DFT results

SiO2 in C2, H substituting for O (site 3 of 5), 1 in 16 / LDA / net μ_spin per cell: 1 μ_B / maximum spin magnetic moment on a single atom: 0.769 μ_B
Ge2 Si3 Sn1 in No. 156, neutral H in an interstitial position, periodic cell with 24 atoms / PBEsol (remark: doubtful) / net μ_spin per cell: 0.209 μ_B / maximum spin magnetic moment on a single atom: 0.018 μ_B
BaAlBO3F2 in P-62c, neutral Ba vacancy, 48-atom cell / LDA / net μ_spin per cell: 2 μ_B / maximum spin magnetic moment on a single atom: 0.100 μ_B
Au1 Cr1 O2 in No. 12, neutral Cr vacancy, periodic cell with 32 atoms / r2SCAN+rVV10 (remark: doubtful: the moment doesn't fit the electron count, so bands are partly filled on this k-mesh) / net μ_spin per cell: 1.854 μ_B / maximum spin magnetic moment on a single atom: 2.337 μ_B
willemite-II silicon nitride, N-site O, dopant: O, 6.25% / PBEsol (remark: doubtful) / net μ_spin per cell: 0.036 μ_B / maximum spin magnetic moment on a single atom: 0.002 μ_B
LiTaO3 in Cmcm, F substituting for O (next to 2 Li and 1 Ta), 16.7% F / r2SCAN (remark: doubtful) / net μ_spin per cell: 0.216 μ_B / maximum spin magnetic moment on a single atom: 0.094 μ_B
LaYO3 (lanthanum yttrium oxide) in No. 164, La-site Sr, 1 out of 6 / r2SCAN / net μ_spin per cell: 1 μ_B / maximum spin magnetic moment on a single atom: 0.174 μ_B
Pb2ZrTiO6 (PZT 50/50) in No. 99, Ti-site Bi, 1 out of 4 / LDA (remark: doubtful: the moment doesn't fit the electron count, so bands are partly filled on this k-mesh) / net μ_spin per cell: 0.777 μ_B / maximum spin magnetic moment on a single atom: 0.158 μ_B
MoO3-II in P21/m, Ta substituting for Mo, 1 in 8 / rev-vdW-DF2 / net μ_spin per cell: 1 μ_B / maximum spin magnetic moment on a single atom: 0.502 μ_B
MgSiN2 (magnesium silicon nitride) in No. 156, neutral Mg vacancy, periodic cell with 36 atoms / PBEsol / net μ_spin per cell: 2 μ_B / maximum spin magnetic moment on a single atom: 0.384 μ_B
CrF3 in R-3c, neutral H interstitial, 32-atom cell / BLYP / net μ_spin per cell: 25 μ_B / maximum spin magnetic moment on a single atom: 2.933 μ_B
Mg1 Se3 Zn2 in No. 156, neutral Mg vacancy, periodic cell with 24 atoms / r2SCAN (remark: doubtful: the moment doesn't fit the electron count, so bands are partly filled on this k-mesh) / net μ_spin per cell: 1.242 μ_B / maximum spin magnetic moment on a single atom: 0.213 μ_B
Li2 Nb1 O6 Ta1 in No. 146, Li-site Zn (site 1 of 2), 1 out of 8 / RPBE+U (remark: doubtful) / net μ_spin per cell: 0.000 μ_B / maximum spin magnetic moment on a single atom: 0.000 μ_B
As1 O4 P1 in No. 62, P-site Si, 1 out of 8 / PBEsol+U / net μ_spin per cell: 1 μ_B / maximum spin magnetic moment on a single atom: 0.628 μ_B
N3 Sc2 Y1 in No. 12, neutral Sc vacancy (site 1 of 2), periodic cell with 24 atoms / r2SCAN (remark: doubtful: the moment doesn't fit the electron count, so bands are partly filled on this k-mesh) / net μ_spin per cell: 2.874 μ_B / maximum spin magnetic moment on a single atom: 0.411 μ_B
Bi1 Cl2 Cu1 S1 in No. 63, S-site As, 1 out of 6 / PBE+D3 (remark: doubtful: the moment doesn't fit the electron count, so bands are partly filled on this k-mesh) / net μ_spin per cell: 0.509 μ_B / maximum spin magnetic moment on a single atom: 0.108 μ_B
Sc2GaAlO6 in Cm, Mg substituting for Sc (4-fold site), 25% Mg / optB88-vdW / net μ_spin per cell: 0.999 μ_B / maximum spin magnetic moment on a single atom: 0.469 μ_B
In2AlAs2Sb in P3m1, Mg substituting for In (next to 3 As and 1 Sb), under -1.6% of biaxial strain in the (0001) plane (on the ordered crystal's own axes), 25% Mg / r2SCAN (remark: doubtful) / net μ_spin per cell: 0.188 μ_B / maximum spin magnetic moment on a single atom: 0.039 μ_B
Ag1 Al2 Co1 in No. 123, neutral antisite Co on the Ag sublattice, biaxial ε_∥ = -2.4%, (001) plane in the ordered lattice's basis, cell size 32 atoms / PBEsol (remark: doubtful) / net μ_spin per cell: 2.348 μ_B
AlTaO4 in C2/m, P substituting for O (site 1 of 4), 1 in 24 / LDA / net μ_spin per cell: 1 μ_B / maximum spin magnetic moment on a single atom: 0.661 μ_B
monoclinic scandium oxide, O-site N (site 2 of 5), 1 out of 18 / r2SCAN / net μ_spin per cell: 1 μ_B / maximum spin magnetic moment on a single atom: 0.621 μ_B
alpha-titanium nitride iodide, neutral antisite I on the Ti sublattice, periodic cell with 24 atoms / vdW-DF-C09 (remark: doubtful) / net μ_spin per cell: 0.004 μ_B / maximum spin magnetic moment on a single atom: 0.001 μ_B
Cd1 S3 Se3 Zn5 in No. 156, S-site Sb (site 2 of 3), 1 out of 9 / PBE (remark: doubtful: the moment doesn't fit the electron count, so bands are partly filled on this k-mesh) / net μ_spin per cell: 0.556 μ_B / maximum spin magnetic moment on a single atom: 0.245 μ_B
Hf2 O8 Ti1 Zr1 in No. 111, Zr-site Ta, 1 out of 4 / PBE+U / net μ_spin per cell: 1 μ_B / maximum spin magnetic moment on a single atom: 0.511 μ_B
rock-salt aluminum nitride, N-site C, dopant: C, 6.25% / r2SCAN (remark: doubtful) / net μ_spin per cell: 0.344 μ_B / maximum spin magnetic moment on a single atom: 0.091 μ_B
Al1 As2 In2 P1 in No. 156, neutral As vacancy (next to 1 Al and 3 In), periodic cell with 24 atoms / PBE (remark: doubtful: the moment doesn't fit the electron count, so bands are partly filled on this k-mesh) / net μ_spin per cell: 0.553 μ_B / maximum spin magnetic moment on a single atom: 0.035 μ_B
LiRhO2 in I41/amd, Co substituting for Li, 1 in 8 / PBE / net μ_spin per cell: 2 μ_B / maximum spin magnetic moment on a single atom: 1.975 μ_B
Mo1 S1 Te3 W1 in No. 156, neutral S vacancy, periodic cell with 24 atoms / rev-vdW-DF2 (remark: doubtful) / net μ_spin per cell: 0.223 μ_B / maximum spin magnetic moment on a single atom: 0.073 μ_B
alpha-quartz beryllium fluoride, neutral F vacancy, periodic cell with 27 atoms / PBE / net μ_spin per cell: 1 μ_B / maximum spin magnetic moment on a single atom: 0.049 μ_B
Nowotny–Juza lithium zinc phosphide, Zn-site Ga, dopant: Ga, 6.25% / PBE+D3 (remark: doubtful: the moment doesn't fit the electron count, so bands are partly filled on this k-mesh) / net μ_spin per cell: 0.703 μ_B / maximum spin magnetic moment on a single atom: 0.151 μ_B
Cd3 Hg3 S2 Se4 in No. 156, Se-site Sb (site 2 of 4), dopant: Sb, 8.33% / PBEsol (remark: doubtful: the moment doesn't fit the electron count, so bands are partly filled on this k-mesh) / net μ_spin per cell: 0.557 μ_B / maximum spin magnetic moment on a single atom: 0.084 μ_B
F1 Li4 N1 in No. 88, N-site O, 1 out of 8 / PBEsol (remark: doubtful) / net μ_spin per cell: 0.256 μ_B / maximum spin magnetic moment on a single atom: 0.002 μ_B